Calculated properties

CaPbZr₂O₆ in P1, (110) surface | r²SCAN | E_surf 1.23 J/m^2
Sc₂BiSe in P-6m2, (10-10) surface | r2SCAN+rVV10 | E_surf 0.93 J/m^2
Y₅Pt₂O₁₂ in C2/m, (11-2) surface | r²SCAN | E_surf 1.08 J/m^2
Zr₆CoBi₂ in P-62m, (11-20) surface, no spin | r²SCAN | E_surf 1.36 J/m^2